Computed values

AuMn (P4/nmm)
functional: DFT (PBEsol)
remark: not the ground state
calculated band gap: 0.0 eV
measured: AuMn (phase not stated): band gap = 0 eV (metallic, no gap)

zinc-blende CdS (F-43m), +3% uniaxial strain along [001], other dimensions held
functional: GW (G0W0 from PBE)
calculated band gap: 1.8 eV
measured: unstrained CdS (zincblende, F-43m): band gap = 2.4 eV (300 K, direct)

Bi2AsSb3Se4Te5, sheet
functional: HSE06@PBE
remark: doubtful
ionization energy: 5.1 eV

CsPbBr₃ (Amm2)
functional: RPBE
remark: doubtful: it includes the strain energy of another functional's geometry
energy relative to the Pm-3m structure: -6.19 meV/atom

W₂MoO₉ (P3̄m1)
functional: BLYP
volume: 14 Å³ per atom

Pd2SiGe (P21), -1% uniaxial strain along [010]
functional: DFT (PBEsol)
remark: doubtful: it relaxed to a cell whose proportions differ from the given one's by over 8%
calculated band gap: 0.0 eV

R8 Si (R-3), +1% biaxial strain in the (0001) plane
functional: PET-MAD-S 1.6 (machine-learned potential)
energy relative to the unstrained cell: 2.115 meV/atom
mean in-plane stress, positive in tension: 1.883 GPa

ReO3-type FeF₃ (Pm3̄m), (001) biaxial strain, ε = +1.6%
functional: PET-OMat-S (machine-learned potential)
energy relative to the unstrained cell: 5.857 meV/atom
mean in-plane stress, positive in tension: 3.611 GPa

CuAl₃ (Pm3̄m)
functional: DFT (PBEsol)
volume: 15 Å³ per atom

CsLiZnF₄ (P4/mmm), under an applied pressure of 4 GPa
functional: r2SCAN meta-GGA
calculated smallest direct gap: 6.268 eV

Pb₂Si₄CGe₅ (P3m1)
functional: r2SCAN+rVV10
volume: 22 Å³ per atom

Ga3AsSb2 (I-4m2), +1.2% uniaxial strain along [001]
functional: r2SCAN meta-GGA
volume: 27 Å³ per atom

Ta₃B₂Si (P3̄m1), lattice fixed to that of Ta₃C₂Si
functional: DFT-LDA
density of states within about 0.2 eV of the Fermi level: 0.567 states/eV per atom

InSbTeSe (Ima2)
functional: r2SCAN meta-GGA
density: 5.785 g/cm³
mean distance to the nearest neighbour: 2.886 Å
lattice constant a: 7.597 Å
lattice constant b: 7.675 Å
lattice constant c: 8.727 Å
mean distance from the Sb site to its 4 nearest neighbours: 2.936 Å

Cu₂CN₂ (I4/mmm), (100) biaxial strain, ε = -2.25%
functional: DFT (PBEsol)
remark: without LO-TO splitting
highest zone-center phonon: 1993 cm⁻¹

ordered Sn₀.₂₅Si₀.₇₅O₂ (Immm)
functional: DFT (PBE)
remark: without LO-TO splitting
highest zone-center phonon: 886 cm⁻¹